DFT results

1. HfRhIn (space group Cmcm): DFT-r2SCAN nearest neighbours (Hf–Rh) 2.77 Å, nearest neighbours (In–In) 2.81 Å
2. Na6BrCl5 (space group C2/m): DFT-r2SCAN nearest neighbours (Na–Cl) 2.77 Å, nearest neighbours (Na–Br) 2.90 Å
3. Ca₄Au₃As (space group I4/mmm): DFT-r2SCAN nearest neighbours (Ca–Au) 3.08 Å, nearest neighbours (Ca–As) 3.12 Å
4. MgZnAl4 (space group Pmmm): DFT-r2SCAN nearest neighbours (Zn–Al) 2.74 Å, nearest neighbours (Al–Al) 2.75 Å, nearest neighbours (Mg–Mg) 2.91 Å
5. RbZn2(SeO3)2(OH) (space group P-1): DFT-r2SCAN nearest neighbours (H–O) 0.97 Å, nearest neighbours (Se–O) 1.70 Å, nearest neighbours (Zn–O) 1.94 Å, nearest neighbours (Rb–O) 2.93 Å
6. Te3Cl2 (space group P21/c): r2SCAN+rVV10 nearest neighbours (Te–Cl) 2.53 Å, nearest neighbours (Te–Te) 2.68 Å
7. In₃UBr₇ (space group P1): r2SCAN+U nearest neighbours (U–Br) 2.79 Å, nearest neighbours (In–Br) 3.00 Å
8. Ba₂MnPt₄Sb₃ (space group P-4m2): DFT-r2SCAN nearest neighbours (Mn–Pt) 2.67 Å, nearest neighbours (Pt–Sb) 2.67 Å, nearest neighbours (Ba–Pt) 3.53 Å
9. V₂MoPt (space group P4/mmm): DFT-r2SCAN nearest neighbours (V–Mo) 2.66 Å, nearest neighbours (V–Pt) 2.66 Å
10. Hf₂ZrNiPd₃As₄ (space group Pm): DFT-r2SCAN nearest neighbours (Ni–As) 2.40 Å, nearest neighbours (Pd–As) 2.47 Å, nearest neighbours (Hf–As) 2.63 Å, nearest neighbours (Zr–As) 2.75 Å
11. Sr₂NiRh₃ (space group R-3m): DFT-r2SCAN nearest neighbours (Ni–Rh) 2.66 Å, nearest neighbours (Sr–Rh) 3.11 Å
12. Ba2CaZn (space group P4/mmm): DFT-r2SCAN nearest neighbours (Ba–Zn) 3.49 Å, nearest neighbours (Ca–Ca) 4.12 Å